{"formula": "BaZn2(AsO4)2", "sg": "P2_1/c, No. 14", "xc": "r²SCAN", "elastic stiffness C11 [GPa]": 91.6, "elastic stiffness C12 [GPa]": 45.8, "elastic stiffness C13 [GPa]": 51.6, "elastic stiffness C22 [GPa]": 96.3, "elastic stiffness C23 [GPa]": 36.3, "elastic stiffness C33 [GPa]": 59.8}